Simulation summary

Q: What does DFT (PBEsol) give for MgTi [R-3m]?
A: The softest optical mode frequency at q = 0 (negative if unstable) is 122.8 cm⁻¹.

Q: What does DFT (r2SCAN) give for CeB₆ [#221]?
A: The softest optical mode frequency at q = 0 (negative if unstable) is 183.0 cm⁻¹.

Task: estimate the DFT (LDA) result for TiWC₂ [#166].
Answer: softest optical mode frequency at q = 0 (negative if unstable) 135.4 cm⁻¹

Task: estimate the vdW-DF result for WMoS₂Se₂ [#187].
Answer: softest optical mode frequency at q = 0 (negative if unstable) 24.13 cm⁻¹